tetragonal PbTiO3 (100)/InSb (110) stack by r²SCAN+rVV10 → work of separation 0.36 J m⁻², minimum distance across the interface d_min 2.16 Å, interface dipole barrier -0.07 eV